Q: What does PBEsol give for Sn5CdTe3Se3 (space group P1) (remark: doubtful: the cell and its end members may not have kept one structure)?
A: The E$_{mix}$ (ref. Sn$_5$CdSe$_6$ and Sn$_5$CdTe$_6$, both C2/m) is 12.47 meV/atom.